Compound & Case & Theory & Remark & QCC C_Q for Zn-67 [MHz] \\
\hline
amorphous Ga-Zn-O with Ga:Zn = 1:5 & Zn atom (bonded to 4 O at 1.91 to 2.18 Å), quenched sample no. 4, free of defects & LAK on r2SCAN geometries & such values missed their lab check; a learned potential made the glass; the sign means little, as η is near 1 & 24.9 \\